First-principles data

With DFT-PBEsol, we obtain for UFe2In (Fm-3m) (remark: doubtful; without LO-TO splitting) a highest Γ-point phonon frequency of 186 cm^-1.

With DFT-PBEsol, we obtain for Hf2NiCu3AlGa (P3m1) (P = 7.5 GPa) a cell volume per atom of 14.0 Å^3/atom.

Calculations on Ge2MnSe4 (C2/m) (FM configuration) with LDA (VWN) yield a maximum local spin moment of 2.703 Bohr magnetons.

Calculations on ZnAl4As4S (R3m) with DFT-PBEsol yield a bulk modulus K of 72 GPa.

Calculations on NaLiLuSbS4 (P2/m) with revTPSS (remark: doubtful: it includes the strain energy of another functional's geometry) yield a ΔE_f of -1.33 eV per atom.

With DFT-HSE06, we obtain for BaAuCu2 (R-3m) a cell volume per atom of 23.8 Å^3/atom.

Calculations on C5F3BrOS (P2_1/c) with rVV10 (remark: doubtful: it relaxed to a cell whose proportions differ from the given one's by over 8%) yield a ΔE_f of -0.67 eV per atom.

With DFT (LDA), we obtain for AlSI (P2_1/m) a calculated minimum direct band gap of 1.161 eV.

Calculations on TaTe2 (R3m) (at 6 GPa) with rVV10 yield a density of electronic states g(E) within roughly 0.2 eV on either side of the Fermi level of 0.881 states/eV per atom, an avg. Fermi velocity v_F of 2.686 10⁵ m/s, a Voigt–Reuss–Hill shear modulus of 37.39 GPa, a VRH-averaged elastic modulus E of 95.92 GPa, a stiffness matrix element C11 of 136.4 GPa and a stiffness matrix element C12 of 52.45 GPa.

With DFT-HSE06, we obtain for B6P5As (Cm) (remark: doubtful) an electron effective mass of 0.30 m_e.

Calculations on sudovikovite (PtSe2) with OFR2 yield a calculated energy gap of 0.00 eV. When PtSe2 (1T, P-3m1) is measured, the band gap is 0.62 eV (film, bilayer, scanning tunneling spectroscopy).

With BLYP, we obtain for La2AgP2O (C2/m) (remark: doubtful: it includes the strain energy of another functional's geometry) a ΔE_f of -1.65 eV per atom.

Calculations on Mg2RhAl3 (R-3m) with DFT-PBEsol yield a cell volume per atom of 16.6 Å^3/atom.

With SevenNet-l3i5 (machine-learned potential), we obtain for Pt5Cu (P-62m) a stiffness matrix element C44 of 36.36 GPa, a Poisson's ratio ν_H in the Hill approximation of 0.388, a longitudinal sound speed in the polycrystalline material of 3.792 km s⁻¹, a shear sound speed (polycrystalline) of 1.619 km s⁻¹ and an elastic-constant Debye temperature T_D of 219.9 K.

With PET-OMat-S (machine-learned potential), we obtain for ZrRhPdAg (Pmmm) a Voigt–Reuss–Hill shear modulus of 73.45 GPa, a VRH-averaged elastic modulus E of 191.3 GPa, a Poisson's ratio ν_H in the Hill approximation of 0.302, a longitudinal sound speed in the polycrystalline material of 5.036 km s⁻¹, a shear sound speed (polycrystalline) of 2.682 km s⁻¹ and an elastic-constant Debye temperature T_D of 349.7 K.

Calculations on Rh5TlAl4 (P4/mmm) with DFT-PBEsol yield a density of electronic states g(E) within roughly 0.2 eV on either side of the Fermi level of 0.270 states/eV per atom, a Voigt–Reuss–Hill shear modulus of 75.31 GPa, a VRH-averaged elastic modulus E of 199.2 GPa, a stiffness matrix element C11 of 332.4 GPa, a stiffness matrix element C12 of 107.4 GPa and a stiffness matrix element C13 of 132.1 GPa.

Calculations on Ir6CoSi7 (P4/mmm) with DFT-r2SCAN yield a cell volume per atom of 12.7 Å^3/atom.

Calculations on Zn2In2As2SeS (Pm) (+2.25% [100]/[010] shear strain) with PBE0 yield a calculated minimum direct band gap of 1.517 eV and a 50th-percentile optical transition energy of 5.851 eV.

Calculations on YNi2TaO6 (R3) with DFT-PBEsol yield a cell volume per atom of 11.1 Å^3/atom.

Calculations on Tl2MgBr2Cl2 (I4/mmm) with DFT-PBEsol yield a hole effective mass (harmonic mean over directions) of 0.764 m_e, a Voigt–Reuss–Hill shear modulus of 9.92 GPa, a VRH-averaged elastic modulus E of 26.52 GPa, a stiffness matrix element C11 of 50.75 GPa and a stiffness matrix element C12 of 16.16 GPa.

Calculations on TiVN2 (R-3m) with WC yield a density of electronic states g(E) within roughly 0.2 eV on either side of the Fermi level of 0.542 states/eV per atom and an avg. Fermi velocity v_F of 4.717 10⁵ m/s.

With DFT-PBEsol, we obtain for V5RhAl2 (P-4m2) a ΔE_f of -0.34 eV per atom.

With mBEEF, we obtain for Ni2B (I4/mcm) (uniaxial strain ∥ [001]: +0.5%) a calculated energy gap of 0.00 eV. When unstrained Ni2B (I4/mcm) is measured, the band gap is 0 eV (metallic, no gap).

With DFT-PBEsol, we obtain for TaNbPd6 (P-6m2) (+1% isotropic strain within the (11-20) plane) a cell volume per atom of 15.2 Å^3/atom.

Calculations on CO14 (R-3m) with DD-r2SCANH yield a calculated minimum direct band gap of 10.37 eV and a 50th-percentile optical transition energy of 16.45 eV.

With DFT-PBEsol, we obtain for Cd2SnGeP4 (Aem2) a relative energy E_rel (reference: I-4 ordering) of 26.92 meV/atom.

Calculations on CrNb4 (I4/m) (at the lattice parameters of TaNb4) with vdW-DF3-opt2 yield a density of electronic states g(E) within roughly 0.2 eV on either side of the Fermi level of 1.406 states/eV per atom.

Calculations on Cs2LaYO4 (P2/m) with DFT (LDA) yield an electron effective mass of 0.51 m_e.

Calculations on Y2NiZnO6 (R-3) (at the lattice parameters of Y2PdZnO6) with DFT-r2SCAN yield a hole effective mass (harmonic mean over directions) of 2.633 m_e.

Calculations on ScSi2 (C2/m) with DFT-HSE06 yield a calculated energy gap of 0.00 eV.

With MACE-MPA-0 (machine-learned potential), we obtain for ZrCuGe (P4/nmm) a stiffness matrix element C44 of 65.24 GPa, a Poisson's ratio ν_H in the Hill approximation of 0.270, a longitudinal sound speed in the polycrystalline material of 5.109 km s⁻¹, a shear sound speed (polycrystalline) of 2.870 km s⁻¹ and an elastic-constant Debye temperature T_D of 373.0 K.

With DFT (LDA), we obtain for CdZnS2 (P3m1) (+2% (0001) biaxial strain, out-of-plane dimension fixed) an electron effective mass of 0.14 m_e.